DFT results

Compound, System, Functional, Remark, Core-level Co 2p3/2 binding-energy shift (relative to the substrate's own line) [eV]
bare Co(0001), "surface Co atom (bonded to 9 Co, and to Ti of the adsorbate; level with the adsorbate-free surface's top heavy atom; one of 2 alike) beside the adsorbed product of the step Ti(NMe2)4 → Ti(NMe2)3* + NMe2*, coverage 1.19 per nm²", RPBE ΔSCF on r2SCAN+rVV10 geometries, "its lab check passed, but had no case like this; the product may have lower forms; about the mean of a spin-split line", -0.06